Computed values

Task: estimate the an independent-particle absorption spectrum (r2SCAN, shifted to HSE06's gap) result for orthorhombic RbBr₃ (Pnnm).
Answer: refractive-index anisotropy at 589 nm 0.713, refractive index n (λ = 589 nm) 2.09 and calculated blueshift of the optical absorption onset from the electronic band gap 0.19 eV